| Crystal | Case | Functional | Transition-state Ir–C bond length for the bond being broken [Å] | Magnitude of the imaginary frequency at the transition state in the rigid-slab approximation [cm-1] | q_ads(TS), net Bader charge [e] | Zero-point energy correction to the forward activation energy [eV] |
|---|---|---|---|---|---|---|
| reaction Ir(hfac)(CO)* → Ir(hfac)* + CO* on Ir(211) | hfac: hexafluoroacetylacetonate | rev-vdW-DF2 | 2.34 | 227 | -0.81 | -0.02 |